Al2BN6Sc3 (P3m1, No. 156)
functional: PET-OMAD-S (machine-learned potential)
remark: without LO-TO splitting
maximum zone-center phonon frequency (no LO-TO splitting): 1170 cm⁻¹

Pb2HfTiO6 (I4mm), at 7.5 GPa
functional: DFT-PBEsol
remark: without LO-TO splitting
maximum zone-center phonon frequency (no LO-TO splitting): 859 cm⁻¹

yttrium aluminum nitride YAlN2 (R3m, No. 160)
functional: DFT-PBE
remark: without LO-TO splitting
maximum zone-center phonon frequency (no LO-TO splitting): 688 cm⁻¹

ordered W0.5Mo0.5 (Cmmm, No. 65), uniaxially strained by +1.5% along [001], zero transverse strain
functional: EAM (force field)
remark: without LO-TO splitting
maximum zone-center phonon frequency (no LO-TO splitting): 256 cm⁻¹